With PBEsol, we obtain for NaB6 in Pm-3m a shear modulus of 79 GPa and a Young modulus of 200 GPa.
Calculations on Sr$_2$Ni$_3$Si$_2$ in Pmma, no. 51 with r²SCAN yield a shear modulus of 38 GPa and a Young modulus of 98 GPa.
With r²SCAN, we obtain for InGeSe$_3$ in P-31m, no. 162 a shear modulus of 13 GPa and a Young modulus of 33 GPa.
With r2SCAN+rVV10, we obtain for MgCdTeSe in R3m, no. 160 a shear modulus of 15 GPa and a Young modulus of 40 GPa.
With r²SCAN, we obtain for MgHg$_2$CdTe$_4$ in I-42m, no. 121 a shear modulus of 14 GPa and a Young modulus of 37 GPa.
With r²SCAN, we obtain for Ge$_3$Te$_4$ in P1, no. 1 a shear modulus of 11 GPa and a Young modulus of 29 GPa.
With r2SCAN+U, we obtain for ZnFeGe$_2$O$_6$ in C2/c, no. 15 a shear modulus of 51 GPa and a Young modulus of 132 GPa.
Calculations on K$_2$MgTe$_2$ in Ibam, no. 72 with r²SCAN yield a shear modulus of 8 GPa and a Young modulus of 20 GPa.
With r²SCAN, we obtain for Ca2PdGa3 in Cm a shear modulus of 34 GPa and a Young modulus of 88 GPa.
Calculations on LaRhGa2 in Cmmm with r²SCAN yield a shear modulus of 35 GPa and a Young modulus of 93 GPa.
With r²SCAN, we obtain for Rb$_2$PtO$_2$ in Immm, no. 71 a shear modulus of 26 GPa and a Young modulus of 70 GPa.
With r²SCAN, we obtain for LaNiOs in Imma, no. 74 a shear modulus of 41 GPa and a Young modulus of 113 GPa.